bulk fcc Cu without defects (pure uniaxial strain normal to (771) at 0 K, in the smallest cell, which cannot slip) was studied in RPBE (remark: not checked against measurements), where its ideal strength in tension, taken as the highest normal stress equals 16.6 GPa.

An ordered alloy formed by replacing 1 out of every 8 Ti atoms with Al in titanium(III) nitride (TiN) in Fm-3m (neutral Ti7AlN8 cell of symmetry Fm-3m, in tension along [100], other stresses relaxed) was studied in r2SCAN (remark: not checked against measurements; earlier instabilities weren't tested; the pure host has one before its peak), where its tensile σ_ideal (first true-stress peak) equals 33.3 GPa, its engineering strain corresponding to the ideal tensile strength equals 15 % and its ideal tensile strength change (σ_alloy − σ_host)/σ_host equals -2.3 %.